Simulation summary

[PET-OMat-S (machine-learned potential)] γ-MoC in P-6m2, Hf substituting for Mo, 1 in 18: ΔE_sub = 0.14 eV
[r²SCAN] monoclinic Al3InP2As2 in No. 8: volume = 22.9 Å^3/atom
[GGA-PBEsol] MgCo in Fd-3m, neutral Mg vacancy, 24-atom cell (remark: doubtful): total spin moment per cell = 13.83 Bohr magnetons
[GGA-PBEsol] orthorhombic intermetallic Mg5Sc3 in No. 65, neutral vacancy on the Sc sublattice (V_Sc) (8-fold site), 32-atom simulation cell, Mg-rich chemical potentials: E_f = 0.98 eV
[LDA] orthorhombic yttrium germanide (Y5Ge6) in No. 65, Ge-site Ga (Ga_Ge) (9-fold site), doped with 8.33% gallium (remark: doubtful: the cells may differ in a second way, such as a distortion that only some of them made, so their differences needn't come from the stated change): electronic density of states near the Fermi level (within about 0.4 eV) = 0.464 states/eV per atom
[rMS-RPBEl] orthorhombic W3GeSi5 in No. 42, Si-site Bi (Bi_Si) (next to 1 Ge, 4 Si and 5 W), 1 of 15 replaced (remark: doubtful: it includes the strain energy of another functional's geometry): ΔE_sub = 4.14 eV
[r²SCAN] orthorhombic barium silver hafnium selenide (BaAg2HfSe4) in No. 23: computed smallest direct gap = 1.476 eV
[r2SCAN+rVV10] rhombohedral lead tin selenide (PbSnSe2) in No. 160, free-standing 2D crystal, thickness of 4 layers: cleaving energy = 1.16 J/m²
[GGA-PBEsol] Mo4NbSSe9, free-standing 2D crystal: electronic density of states near the Fermi level (within about 0.4 eV) = 0.482 states/eV per atom
[r2SCAN+D3(BJ)] PbFCl-type calcium hydride chloride in No. 129, Ca-site Y (Y_Ca), 1 of 8 replaced: total spin moment per cell = 1 Bohr magnetons, largest local magnetic moment (spin contribution) = 0.186 Bohr magnetons
[r²SCAN] Sc6Al2CO in Fm-3m: lattice constant a = 8.869 Å
[r2SCAN+SOC] rhombohedral intermetallic Pd3AuSn6 in No. 166: electronic density of states near the Fermi level (within about 0.2 eV) = 0.327 states/eV per atom
[r2SCAN+D3(BJ)] In5Ga3Se7S in P1, Cd substituting for Ga (site 2 of 3), 1 in 6 (remark: doubtful: the moment doesn't fit the electron count, so bands are partly filled on this k-mesh): total spin moment per cell = 0.556 Bohr magnetons, largest local magnetic moment (spin contribution) = 0.042 Bohr magnetons
[LDA] orthorhombic Ga3AsSb2 in No. 25, neutral vacancy on the Ga sublattice (V_Ga) (site 3 of 4), 24-atom host supercell, chemical potentials taken from the elemental phases (remark: doubtful: it includes the strain energy of another functional's geometry): E_f = 2.47 eV
[LDA] cubic intermetallic MgScNiCu in No. 216, (110) slab, 6.6 Å thick film (remark: doubtful: it includes the strain energy of another functional's geometry): E_surf = 1.69 J/m²
[LDA] monoclinic lanthanum nickel silicide (La3Ni4Si2) in No. 12, (010) slab, 8.0 Å thick film: electron work function = 3.68 eV